Calculated properties

| Crystal | Space group | Functional | Mass of Mg taken up in step 1 relative to initial sample mass [%] |
|---|---|---|---|
| NbZr3N | Pm-3m | r²SCAN | 6.4 |